Calculated properties

Calculations on the carbon-hydrogen pair (C(O)–H(i)) in beta-Ga2O3 (C2/m) (O site with Ga coordination number 3 and average bond distance 1.91 Å, supercell moment 1 μB for charge +2, 0 μB for charge +1, metastable atomic arrangement for charge +1) with r²SCAN + one-dimensional multiphonon theory with HSE06 coupling (remark: it has rearranged away from the named sites; one charge is never the lowest (negative U); from an extrapolated curve; other routes probably dominate; such values missed their lab check badly, and real capture can be far faster) yield a direct multiphonon electron capture cross-section at 300 K, charge state +2 of 1.2e-14 cm². With r²SCAN + one-dimensional multiphonon theory with HSE06 coupling, we obtain for the scandium-copper pair (Sc(Hf)–Cu(i)) in monoclinic HfO2 (P2_1/c) (spin-polarized, total moment 0 μB at charge state +2 and 1 μB at charge state +1) (remark: the host also self-traps holes; such values missed their lab check badly, and real capture can be far faster) a direct multiphonon hole capture cross-section at 300 K, charge state +1 of 1.1e-17 cm². With DD-r²SCAN + one-dimensional multiphonon theory with HSE06 coupling, we obtain for Si on C's site next to interstitial H in 4H-SiC (P63mc) (on the quasi-cubic site of C, net spin 0 μB at charge +1 and 1 μB at charge 0, in a metastable form at charge 0) (remark: one charge is never the lowest (negative U); such values missed their lab check badly, and real capture can be far faster) a direct multiphonon electron capture cross-section at 300 K, charge state +1 of 3.7e-15 cm². With HISS + one-dimensional multiphonon theory with HSE06 coupling, we obtain for a magnesium dopant on a zirconium site (MgZr) in baddeleyite (ZrO2) (spin-polarized, total moment 2 μB at charge state +2 and 1 μB at charge state +1) (remark: the same atoms are lower as another defect; the carrier changes its orbital on the way; the host also self-traps holes; from an extrapolated curve; such values missed their lab check badly, and real capture can be far faster) a direct multiphonon hole capture cross-section at 300 K, charge state +1 of 4.1e-17 cm². With HISS + one-dimensional multiphonon theory with HSE06 coupling, we obtain for the oxygen-vacancy pair (ON–VN) in beta-Si3N4 (N sites with 3 Si ligands, mean bond length 1.73 Å, and 3 Si ligands, mean bond length 1.74 Å, net spin moment 1 μB when the charge is -1 and 0 μB when it is -2) (remark: from an extrapolated curve; depends on where the coupling is taken; such values missed their lab check badly, and real capture can be far faster) a direct multiphonon electron capture cross-section at 300 K, charge state -1 of 2.9e-20 cm². Calculations on Pb on Zn's site in wurtzite ZnO (P63mc) (net spin 0 μB at charge +2 and 1 μB at charge +1) with HSE06 + one-dimensional multiphonon theory (remark: other routes probably dominate; such values missed their lab check badly, and real capture can be far faster) yield a direct multiphonon hole capture cross-section at 300 K, charge state +1 of 1.9e-20 cm², a direct multiphonon hole capture cross-section at 150 K, charge state +1 of 2.6e-21 cm², a direct multiphonon hole capture cross-section at 450 K, charge state +1 of 4.4e-20 cm², a nonradiative hole capture coefficient at 300 K, direct multiphonon emission, for a centre initially in charge state +1 of 1.7e-13 cm³/s and an activation energy of the hole capture cross section near 300 K for charge state +1 of 0.06 eV. Calculations on a fluorine dopant on an oxygen site (FO) in alpha-Al2O3 (R-3c) (spin-polarized, total moment 0 μB at charge state +1 and 1 μB at charge state 0) with HSE06 + one-dimensional multiphonon theory (remark: one charge is never the lowest (negative U); from an extrapolated curve; other routes probably dominate; such values missed their lab check badly, and real capture can be far faster) yield a direct multiphonon electron capture cross-section at 300 K, charge state +1 of 4.3e-20 cm², a direct multiphonon electron capture cross-section at 150 K, charge state +1 of 4.8e-24 cm², a direct multiphonon electron capture cross-section at 450 K, charge state +1 of 4.6e-18 cm², a Cn (300 K, direct multiphonon capture, defect charge q = +1 before capture) of 8.1e-13 cm³/s and a thermal activation energy of σn near 300 K, electron capture at q = +1 of 0.33 eV.